Simulation summary

crystal; space group; case; functional; largest lasting moment of a d shell in the paramagnet [μB]; largest instantaneous moment of a d shell [μB]; mass enhancement of the quasiparticles
TiTaCr₂C₄; R3̄m; on the lattice of ZrTaCr2C4; PBEsol+DMFT; 1.200; 2.210; 2.425
NiCo₅Ge₃; P6₃/mcm; -; PBEsol+DMFT; 0.373; 1.457; 1.611